First-principles data

## a-In–Ga–Zn–O with cation ratio In:Ga:Zn = 3:1:1, O atom (bonded to 4 In; 2.63 Å from the defect) at an O vacancy holding one H (charge +1; as H on metal; the missing O was bonded to 3 In; nearest metals In at 2.1 Å, In at 2.1 Å, In at 2.1 Å, Ga at 3.5 Å and In at 3.8 Å)
r²SCAN results
remark: such values missed their lab check; a learned potential made the glass
¹⁷O QCC (C_Q): -3.31 MHz
EFG asymmetry parameter η: 0.17

## nonpolar orthorhombic Pbcn polymorph of HfO$_2$ in which Al occupies 12.5% and Ti occupies 6.25% of the metal sites while vacancies on 3.12% of the O sites maintain electroneutrality, 0 GPa, Hf$_{26}$Al$_4$Ti$_2$O$_{62}$ quasirandom supercell, single configuration
r²SCAN results
remark: not checked against measurements
smallest pseudocubic lattice constant: 4.845 Å
intermediate pseudocubic lattice constant: 5.156 Å
longest pseudocubic lattice constant: 5.650 Å

## gas-phase electron-impact dissociative ionization GeCl$_2$(OH$_2$) + e⁻ → H$_2$O⁺ + GeCl$_2$ + 2e⁻
PBE0-D3(BJ)//ωB97X-D3(BJ) results
remark: not checked against measurements
thermochemical reaction threshold ΔE(0 K): 12.95 eV

## gas-phase reaction Cr(C2Me2)(CO)5 → Cr(CO)5 + butyne, C2Me2: 2-butyne, butyne: 2-butyne
a collision-limit estimate on ωB97M-V//PBE0-D3(BJ) results
remark: not checked against measurements
upper-limit estimate of log10(k$_∞$ / s⁻¹) at T = 200 °C: 8.0
upper-limit estimate of log10(k$_∞$ / s⁻¹) at T = 300 °C: 9.8
upper-limit estimate of log10(k$_∞$ / s⁻¹) at T = 400 °C: 11.1

## gas-phase ion-pair formation e⁻ + BF3(SMe2) → BF3⁻ + Me2S⁺ + e⁻
CCSD(T)//ωB97X-D3(BJ) results
remark: not checked against measurements
thermochemical reaction threshold ΔE(0 K): 9.66 eV

## decomposition of adsorbed Ti(CH$_3$CH(CH$_2$)CH$_3$)(CH$_3$)Cl$_2$ to adsorbed Ti(CH$_3$C(CH$_2$)CH$_3$)(CH$_3$)Cl$_2$ and an adsorbed hydrogen atom on the aluminum-terminated (110) surface of Al$_3$Ti
RPBE//rev-vdW-DF2 results
remark: further bonds break past the saddle
barrier height from the adsorbed reactant to the transition state: 0.92 eV

## a-In–Ga–Zn–O with cation ratio In:Ga:Zn = 1:2:1, metal with a share of the trapped electrons at interstitial H (charge -1; with two electrons trapped on metals)
r2SCAN ΔSCF results
remark: not checked against measurements; a learned potential made the glass; without the cell's charged background, about 0.2 eV higher per unit of positive charge; some sites may ionize in a larger cell; some sites include a lasting rearrangement of the glass; most sites are probably less stable than at charge +1
Zn 2p XPS binding-energy shift from the element's average in the defect-free film (mean over 4 Zn-occupied sites): -0.26 eV
min. ΔBE(Zn 2p) (4 Zn sites, vs. mean Zn BE of the defect-free film): -0.60 eV
Zn 2p BE shift vs. the defect-free film's Zn mean (highest of 4 sites occupied by Zn): 0.17 eV

## C$_2$H$_5$-covered Al-terminated θ-CuAl$_2$(001), in-plane cell area 1.46 nm²
RPBE//rev-vdW-DF2 results
remark: not checked against measurements; the surface itself rearranges
average formation energy per adsorbed species at 10.3 per square nanometre, relative to CH$_4$ and H$_2$ in the gas phase: 2.85 eV

## atomic O adsorbed on GaN(0001), with H on three in four of the top Ga atoms, 0.95 adsorbates per nm²
HSE06-D3//r2SCAN+rVV10 results
remark: not checked against measurements; the slab has an unscreened polarization field; at best metastable, as a reacted form is lower in r2SCAN+rVV10; a bond of the surface opens
E$_{slab}$+ads − E$_{slab}$ − E$_{ads}$,free: -1.85 eV
adsorption energy using one-half the total energy of free O$_2$ as the zero: 0.86 eV

## amorphous In-Ga-Zn oxide (In:Ga:Zn = 1:3:2), O atom (of a hydroxyl; neighbours Zn at 2.04 Å (which has 4 O), In at 2.13 Å (5 O), Zn at 2.36 Å (5 O); H at 0.971 Å; 0.97 Å from the defect) at interstitial H (charge +1; as a hydroxyl; nearest metals Zn at 2.4 Å, Zn at 2.5 Å, In at 2.6 Å, Zn at 2.7 Å and Zn at 3.0 Å), 1 eV broadening, energy scale calibrated to ZnO's measured peak
r2SCAN with half a core hole results
remark: not checked against measurements; a learned potential made the glass
absolute height of the 1st of 3 peaks in the oxygen K-edge absorption spectrum: 1.29 Mb
X-ray absorption cross-section σ at the 2nd of 3 O K-edge peaks: 1.04 Mb
maximum cross-section of the 3rd of 3 peaks in the O K-edge absorption spectrum: 0.49 Mb

## gas-phase dissociative electron attachment e⁻ + HfCp2Me2 → HfCpMe2 + Cp⁻
B2GP-PLYP-D3(BJ)//ωB97X-D3(BJ) results
remark: not checked against measurements
thermochemical reaction threshold ΔE(0 K): 2.85 eV

## interstitial Mn inside the layer in free-standing monolayer 2H-WS2
HSE06 results
remark: the same atoms are lower as another defect; may be a broken-symmetry spin state; such sites, shapes and spins missed their lab check
N_↑ − N_↓ (q = 0): 1 μB
N_↑ − N_↓ (q = -1): 2 μB
N_↑ − N_↓ (q = -2): 1 μB

## Pca2_1 HfO$_2$:Si with 3.12% Si on the cation sublattice and 3.12% uncompensated O vacancies on the O sublattice, at zero stress, single quasirandom Hf$_{31}$SiO$_{62}$ supercell without domain walls, tensor axes: 1 long axis, 3 along P (P = 0 in fluorite)
r²SCAN results
remark: not checked against measurements
piezoelectric coefficient d$_{33}$: -2.6 pm/V
piezoelectric coefficient d$_{31}$: -3.3 pm/V
piezoelectric coefficient d$_{32}$: -1.0 pm/V
piezoelectric coefficient d$_{15}$: -2.9 pm/V
piezoelectric coefficient d$_{24}$: 9.6 pm/V
substrate-clamped piezoelectric response d33,f along c: -3.81 pm/V

## H adatom on Ru(0001) precovered with 9.8 O atoms per nm², in-plane cell area 1.02 nm²
RPBE//rev-vdW-DF2 results
remark: the same calculation in rev-vdW-DF2 missed its lab check on clean surfaces
energy of formation from H$_2$(g): -0.04 eV
adsorption energy penalty vs. the clean surface (positive = weaker binding): 0.43 eV

## β-Si$_3$N$_4$(0001) (6.0 NH$_2$/nm², 6.0 NH/nm²), Hf atom (in ClH4HfN2; bonded to 2 N and Cl, and to 4 N of the surface) of the adsorbed product of the step N-HfCl2(NH2)* + NH3 → N-HfCl(NH2)2* + HCl (earlier: HfCl4 binds at N-H and loses Cl as HCl, then NH3 replaces the grafted group's Cl with NH2, releasing HCl), adsorbate coverage of 0.67 per nm²
PBEsol ΔSCF on r2SCAN+rVV10 geometries results
remark: its lab check passed, but had no case like this; its calibration, in a metal, may not carry over; the product may have lower forms; less sure for a transition metal in a compound
Hf 4f7/2 BE (vs. E$_{vac}$ of the adsorbate-free surface, one-point calibration to experiment): 19.12 eV

## amorphous HfO$_2$ with 6.7 OH/nm², reaction MoO2Cl2 → MoO2Cl* + Cl* at a full inhibitor layer of trimethoxy(propyl)silane (bound by Si(nPr)(OMe)3 + H* → SiC5H13O2* + CH4O; 2.5 per nm²), less one molecule per cell,, A = 1.19 nm² per cell
ωB97M-V//r2SCAN+rVV10 results
remark: not checked against measurements; from a constrained structure, not a true saddle; one patch of a glass that a learned potential made
apparent barrier (transition state vs. separated reactants): -1.34 eV
reaction barrier from the adsorbed state: 0.19 eV
inhibitor-induced shift in transition-state energy (inhibited minus uninhibited surface, each at its best site): 0.27 eV